r2SCAN50+SOC predicts that SrCa2PbTe2Se2 (P2/m) (remark: doubtful: it includes the strain energy of another functional's geometry) has an excess enthalpy over a mechanical mixture of P2/m SrCa2PbTe4 and P2/m SrCa2PbSe4 of 56.83 meV per atom.